Calculated properties

Compound  Case  Method  Remark  Result
SiH2(NEt2)2 adsorbed on bare β-Si3N4(0001)  molecularly adsorbed at 0.67 per nm²  r²SCAN+rVV10  partly dissociated, with a bond stretched by over 18%; the surface is metastable, as it has a lower form; at best metastable, as a reacted form is lower in r2SCAN+rVV10  shortest interfacial N-Si bond, adsorbate N to substrate Si 1.81 Å; shortest interfacial Si-N bond, adsorbate Si to substrate N 1.76 Å; largest Si-N bond length change upon adsorption 0.416 Å; largest C-N bond length change upon adsorption 0.062 Å; largest Si-H bond length change upon adsorption -0.021 Å
SiH3N(CH3)2 adsorbed on Si-terminated Mo3Si(110) precovered with 3.0 CO per nm²  1.35 nm² cell  rev-vdW-DF2  -  nearest-neighbour N_ads–Si_surf distance 1.99 Å; nearest-neighbour Si_ads–Mo_surf distance 2.52 Å; minimum Si(ads)-Si(surf) bond distance 2.59 Å; nearest-neighbour H_ads–Mo_surf distance 1.82 Å; maximum C-N bond length within the adsorbate 1.49 Å; adsorbate N–Si bond length 1.89 Å
SiH3N(CH3)2/Si-covered δ-Ni2Si(100) (b < a < c, Ni-terminated, 13.4 Si/nm²)  lateral cell area: 1.05 nm²  rev-vdW-DF2  the surface itself rearranges  nearest-neighbour N_ads–Si_surf distance 2.02 Å; maximum C-N bond length within the adsorbate 1.50 Å; adsorbate N–Si bond length 1.84 Å; maximum Si-H bond length within the adsorbate 1.49 Å
Mo((CH3)3CN)2(N(CH3)2)2 adsorbed on Si-terminated tetragonal MoSi2(112) precovered with 3.6 I per nm²  lateral cell area: 1.65 nm²  rev-vdW-DF2  -  nearest-neighbour N_ads–Si_surf distance 1.88 Å; max. C-C bond length (adsorbate) 1.54 Å; maximum Mo-N bond length within the adsorbate 2.27 Å; maximum C-N bond length within the adsorbate 1.49 Å